DFT results

Within r²SCAN molecular dynamics, the recoil ejection of O from the surface of α-cristobalite SiO2(101) with 4.9 OCH3 per nm² (kick along the outward normal to the O atom, which has 2 O-Si bonds to the surface and lies 3.31 Å below the highest atom, 1.63 nm² cell at 0 K) (remark: not checked against measurements) is found to have a minimum recoil energy for ejection of 11.7 eV and a recoil-threshold to frozen-atom-removal energy ratio of 1.23.
The recoil ejection of TiCl3 from the surface of (100) surface of TiN, initially bare, with 16.8 chlorine atoms added per square nanometer (kick along the outward normal to the group TiCl3 as a whole, which has 3 Ti-Cl bonds to the surface and whose Ti lies 1.69 Å below the highest atom, 0.71 nm² cell at 0 K) was studied in r²SCAN molecular dynamics (remark: not checked against measurements; may be off, as the trajectory didn't conserve energy well; the threshold for a recoil of one of its atoms alone could be quite different), where its minimum recoil energy for ejection equals 2.53 eV and its recoil-threshold to frozen-atom-removal energy ratio equals 0.89.
The recoil ejection of Al from the surface of clean Al(100) surface after addition of 0.8 F/nm² (kick along the outward normal to the Al atom, which has 8 Al-Al and 1 Al-F bonds to the surface and lies 1.16 Å below the highest atom, 1.27 nm² cell at 0 K) was studied in r²SCAN molecular dynamics (remark: this method missed its lab check on differences between elements' cohesive energies; it probably has to squeeze past another atom), where its minimum recoil energy for ejection equals 4.89 eV and its recoil-threshold to frozen-atom-removal energy ratio equals 1.09.